Calculated properties

We ran rev-vdW-DF2 with spin-orbit coupling on a 6-layer stack of WSe2 in AbA BcB CaC AbA BcB CaC stacking (sites lettered from the bottom, anions in capitals) (remark: not checked against measurements) and found that its calculated band gap Eg is 0.78 eV.